DFT results

PBE run on Sr2SI2 (space group Ibam, No. 72) finished: conduction-band effective mass = 0.33 mₑ
PBE run on rutile SnO2 (space group P4_2/mnm, No. 136), uniaxial strain ∥ [001]: -3% finished: conduction-band effective mass = 0.19 mₑ [observed: unstrained SnO2 (P42/mnm): electron mass 0.3 m_e (density-of-states)]
GFN1-xTB (tight binding) run on GeSi3 (space group Cm, No. 8), +1% uniaxial deformation along [100], cell otherwise fixed (remark: doubtful) finished: conduction-band effective mass = 0.38 mₑ
optB88-vdW run on BiInGa2O6 (space group R3, No. 146) finished: conduction-band effective mass = 0.43 mₑ
PBEsol run on AlIn3P4 (space group P-43m, No. 215), uniaxial strain ∥ [110]: -1% finished: conduction-band effective mass = 0.11 mₑ
PBE run on defect chalcopyrite ZnGa2S4, (001)-plane biaxial strain: -2% finished: conduction-band effective mass = 0.22 mₑ
PBE+D3 run on MgZnSn2O6 (space group R3) finished: conduction-band effective mass = 0.22 mₑ
LAK run on cubic perovskite SrHfO3 finished: conduction-band effective mass = 0.50 mₑ
PBE run on YSi2NbO8 (space group I-4, No. 82), (100)-plane biaxial strain: +1.5% (remark: doubtful: the k-points may have missed a band edge, or a crossing of bands) finished: conduction-band effective mass = 4.46 mₑ
r2SCAN run on Mg3CdO4 (space group Pm-3m, No. 221), (111)-plane biaxial strain: -1.5%, cell clamped out of plane finished: conduction-band effective mass = 0.29 mₑ
PBE run on 15R-ZnS, uniaxial strain ∥ [11-20]: -2.4% finished: conduction-band effective mass = 0.17 mₑ [observed: unstrained ZnS (hexagonal (C6v)): electron mass 0.28 m_e (single crystal)]
PBEsol run on CdZn4S5 (space group R3m, No. 160), (10-10)-plane biaxial strain: -1.2% finished: conduction-band effective mass = 0.16 mₑ